FrLuS2 (space group P63/mmc), (11-20) surface, 7.9 Å film
functional: HSE12
ionization potential: 4.80 eV

langasite-type Ba3Ga3O14Si2Ta, zinc at the gallium position (Zn(Ga)), 1-in-6 replacement
functional: HSE06
calculated widest gap near the Fermi level: 4.416 eV
calculated gap between filled and empty levels: 0.414 eV
net spin moment of the cell: 1 μB
largest spin moment on one atom: 0.358 μB

La8Sb5Si (space group I-4), neutral lanthanum self-interstitial (La(i)), 28-atom supercell
functional: r2SCAN
largest shift of a host atom: 0.268 Å

C2Nb2Ti (space group C2/c)
functional: WC
density of states within about 0.2 eV of the Fermi level: 0.606 states/eV per atom

BaIn2Te4 (space group P4/nbm), (101) surface, 5.4 Å film
functional: vdW-DF3-opt2
ionization potential: 5.31 eV

PRbZn(11-20) slab (space group P-6m2), thickness t = 12.2 Å
functional: HSE06
mean distance to the nearest neighbour: 2.646 Å
distance between the film's outermost nuclei: 11.50 Å
shortest distance between two atoms: 2.203 Å

Mg2Ni2Sc3, (110) film, ca. 11 Å thick, in the ordered crystal's own setting, outermost Mg sites occupied by Li
functional: HSE06
density of states within about 0.2 eV of the Fermi level: 0.502 states/eV per atom
spin polarisation near the Fermi level: -4.60 %
largest spin moment on one atom: 0.610 μB

Ag2IrZn5 (space group C2/m), platinum at the iridium position (Pt(Ir)), 1-in-4 replacement
functional: HSE06
density of states within about 0.4 eV of the Fermi level: 0.244 states/eV per atom

Ge7Sn5 (space group P-4m2), phosphorus at the germanium position (P(Ge)) (site 4 of 4), 1-in-14 replacement
functional: HSE06
remark: doubtful: it includes the strain energy of another functional's geometry
substitution energy: 0.48 eV

Ge2Hf3 (space group P4/mbm), molybdenum at the germanium position (Mo(Ge)), 1-in-12 replacement
functional: HSE06
remark: doubtful: it includes the strain energy of another functional's geometry
substitution energy: 3.23 eV

Ga2SeY2(11-20) slab (space group R-3m), thickness t = 6.1 Å
functional: rSCAN
remark: doubtful: it includes the strain energy of another functional's geometry
surface energy: 1.23 J/m2

Zr4C3Si (space group P63/mmc), neutral C interstitial, 64-atom cell, from the pure elements
functional: PET-OMat-S (machine-learned potential)
formation energy: 0.66 eV

HfMoN4Ti2 (space group P-3m1), neutral hafnium antisite on the titanium site (Hf(Ti)), 32-atom supercell
functional: r2SCAN
mean outward shift of the defect site's first shell of neighbours: 0.053 Å
largest shift of a host atom: 0.141 Å

YInBi2 (space group P4/mmm)
functional: PBEsol
remark: without LO-TO splitting
highest zone-center phonon: 136 cm-1

CuTaTi(100) slab (space group P4/nmm), thickness t = 9.5 Å
functional: optB88-vdW
work function: 3.80 eV

Cr5Fe3(010) slab (space group Cmmm), thickness t = 3.9 Å
functional: EV93
remark: doubtful: the cells may be in different spin or electronic states, so their differences needn't come from the stated change
density of states within about 0.2 eV of the Fermi level: 1.086 states/eV per atom
spin polarisation near the Fermi level: -24.23 %
largest spin moment on one atom: 2.663 μB